Simulation summary

Formula	Symmetry	Case	Theory	Remark	Result
water-induced Si–C bond rupture facilitated by aqueous NH₃ in the organosilicate low-k model compound Si(OH)₂F-CH₃	-	3 further explicit waters, etchant at 1 mol/L, associative path	DLPNO-CCSD(T)/CBS//B3LYP-D4 plus ωB97M-V/SMD solvation	this method missed its lab check	complexation free energy at 25 °C (reactant complex minus separated reactants) 20.1 kJ mol⁻¹; G_rel of the Si–O bond-forming, H-transfer transition state TS1 (25 °C, zero at separated reactants) 55.6 kJ mol⁻¹; ΔG(INT) vs. separated reactants (adduct, 25 °C) 42.2 kJ mol⁻¹; Gibbs energy at 25 °C of the second transition state, where the Si–C bond is cleaved and hydrogen is transferred, referenced to infinitely separated reactants 161.1 kJ mol⁻¹; G(product complex) − G(separated reactants) at 25 °C -74.6 kJ mol⁻¹
ZrC	Fm-3m	Nb migration by the vacancy mechanism, on Zr's site, paired with a vacancy of Zr	RPBE on r2SCAN geometries	not checked against measurements; a lower path may be missing; may be too low, as another hop didn't converge; activation energies built on it missed their lab check	barrier to long-range 3D migration 4.96 eV; highest saddle-point energy for solute jumps, relative to the most stable solute–vacancy pair 4.96 eV
wurtzite aluminum nitride	-	Fe substituting for Al, charge 0, spin 5/2, about C3v symmetry, nucleus: Al with 4 N at 1.88 to 1.90 Å, 3.12 Å from the atom with the most spin, mean of 9 alike	DD-PBE0 on HSE06 geometries	the isotropic part lacks core polarization	²⁷Al isotropic hyperfine coupling constant 2.88 MHz; ²⁷Al anisotropic hyperfine constant b (A∥ = a + 2b) 0.71 MHz
Al(CH₃)₂Cl(ads) → Al(CH₃)₂(ads) + Cl(ads) on Al/Cu-terminated θ-CuAl₂(101)	-	-	rev-vdW-DF2	this method missed its lab check; the top lies below the separated reactants or products	activation energy (E_a) relative to the adsorbed reactant state 0.06 eV; TS energy vs. gas-phase reactant -1.19 eV
Al(OH)₂(H₂O)–PH₂ + H2O (aqueous Al–P cleavage, AlP cluster model)	-	3 further explicit waters, in pure water, hydrolysis	ωB97M-V/SMD//B3LYP-D4	this method missed its lab check; includes the metal's uptake of water; the metal may hold too few waters	ΔE_el(separated reactants → reactant complex) -63.3 kJ mol⁻¹; electronic energy of the transition state relative to the separated reactants (Al-P breaks and H transfer) -14.8 kJ/mol; ΔE_elec of the product complex vs. separated reactants -123.3 kJ mol⁻¹
first intermediate in the aqueous cleavage of the Si-O bond of Si(OSiH₃)(OH)₂-OH (a cluster model of SiO₂) by H₃PO₄ with H₃O⁺	-	3 further explicit waters, etchant at 1 mol/L, its parts already together, associative path; at this point: adduct	ωB97M-V/SMD//B3LYP-D4	-	Wiberg bond index (WBI) for the Si-O bond to the departing group 0.71; IAO partial charge of the central Si 1.89 e; leaving O atom charge (IAO) -0.87 e
GaN(101̄0), otherwise clean, with a single In in the closest top site of the same kind not bonded to the site	-	reaction CH3* + H* → CH4(g) (recombinative desorption) at two bonded surface atoms (Ga-CH3 and N-H), 1.32 nm² cell	rev-vdW-DF2//r2SCAN+rVV10	not checked against measurements	overall reaction energy, products separated 1.48 eV; E_rxn, adsorbed final state, no desorption 1.28 eV; energy needed to release the adsorbed product into the gas phase 0.19 eV
amorphous InGaZnO₄	-	O atom (bonded to 2 In and 1 Ga; 3.49 Å from the defect) at an O vacancy with one H 3.5 Å away (charge -1; as H on metal; the missing O was bonded to 3 In and 1 Ga; the metals nearest to the vacant site are In at 1.6 Å, In at 1.8 Å, In at 2.2 Å, Zn at 3.5 Å and Ga at 3.6 Å)	r2SCAN	not checked against measurements; a learned potential made the glass; metals trap two of the electrons, and in HSE06 such forms are almost never as stable as charge +1; without the cell's charged background, about 0.2 eV higher per unit of positive charge; with the core hole its sign may differ	initial-state ΔBE(O 1s) vs. the O mean in the defect-free film -0.17 eV; change in the atom's initial-state O 1s binding energy on introducing the defect -0.02 eV
bare RuAl (110) substrate	-	F atom (bonded to Al and Ru of the surface) of reacted SF4 (split into FS (on Ru), F (on Al) and 2 × F (on Al and Ru)), coverage 1.00 per nm²	PBEsol ΔSCF on r2SCAN+rVV10 geometries	not checked against measurements; other products may be lower	ΔE_B(F 1s) + Φ(adsorbate-free surface), relative to the average over 4 F bonded to S in gaseous SF₄ -4.86 eV
baddeleyite-type hafnium oxide	-	Y substituting for Hf neighboring the H interstitial, net spin 1 μB at charge -1 and 0 μB at charge -2, in a metastable form at charge -1	HISS + one-dimensional multiphonon theory with HSE06 coupling	one charge is never the lowest (negative U); the pair isn't bound at some charges; depends on where the coupling is taken; such values missed their lab check badly, and real capture can be far faster	electron capture cross section by direct multiphonon emission at room temperature for the defect in charge state -1 1.1e-18 cm²
AlI₃ adsorbed on an Al/Ni-terminated NiAl(110) slab already carrying 2.4 dmap per nm²	-	1.64 nm² cell, dmap: 1-dimethylamino-2-propoxide	r2SCAN+rVV10//rev-vdW-DF2	the same calculation in rev-vdW-DF2 missed its lab check on clean surfaces; it may split as it lands; the layer has a lower arrangement that the search missed; the clean surface's cell may differ in width	coverage-induced change in adsorption energy from the clean surface (positive if weaker) 0.39 eV
o-Hf₀.₅Zr₀.₅O₂(100) on a-SiO₂	-	Hf atom (bonded to 6 O at 2.06 to 2.30 Å; 2.1 Å from the defect's centre; 4.0 Å into the orthorhombic Hf0.5Zr0.5O2 from the interface) at an O vacancy (charge -2; 4.5 Å into the orthorhombic Hf0.5Zr0.5O2 from the interface) in a stack	HSE06 ΔSCF	atoms' shifts narrowly missed their lab check; one small model of the interface; the alloy is an ordered stand-in; the frozen core made Hf's shifts 21% too large in test molecules	ΔE_B(Hf 4f) relative to the mean defect-free o-Hf₀.₅Zr₀.₅O₂ line -1.10 eV
H segregant at the Σ11 (113)[11̄0] STGB in fcc Au	-	most stable interstitial site, one solute atom per 0.71 nm²	r2SCAN	this method missed its lab check	solute segregation energy, referenced to an interstitial site in bulk Au (negative values favour segregation) -0.24 eV
a-SiO₂ surface, OH coverage 4.1 nm⁻²	-	etch step (*O)2Si(OH)2 + HF(g) + NH3(g) → (*O)2SiF(OH) + H2O(g) + NH3(g) (HF replacing OH, with NH3 as the proton's relay), at a site where one Si atom starts bonded to O at 1.60, O at 1.63, O at 1.64, O at 1.64 Å, 1.45 nm² cell	r2SCAN+rVV10	a proton is already shared or passed in the adsorbed state; one patch of a glass that a learned potential made; one site of one small amorphous model; the surface is metastable, as it has a lower form	zero-point energy correction to the co-adsorption energy of the reactant pair before reaction 0.16 eV
rutile GeO2 (P42/mnm) with Sn on 2.08% of the Ge sites (7.5×10²⁰ cm⁻³)	-	periodic array of neutral dopants, at the undoped r2SCAN lattice, no spin-orbit coupling	TASK on r2SCAN geometries	not checked against measurements	ratio of doped to pristine conduction band velocity where E_F would lie with one electron per dopant, corrected for the array's zone folding 1; conduction-band spectral weight after unfolding, at the energy one electron per impurity atom would reach 99 %; proportion of conduction-band wavefunction weight on Sn sites at E_F assuming one electron per dopant 0.8 %; replaced-atom character of the undoped conduction band at the energy corresponding to a filling of one electron per dopant 1.2 %
N absorbed interstitially just beneath the TiSi(210) surface with Si/Ti termination	-	axes b < c < a, 1.0 N atoms/nm², most stable site 2.15 to 4.3 Å deep	rev-vdW-DF2	-	ν_min(N) (lowest of 3 modes, fixed host) 256 cm-1; middle of the three vibrational frequencies of N (host atoms fixed) 383 cm-1; N vibrational frequency (highest of three modes, frozen lattice) 646 cm-1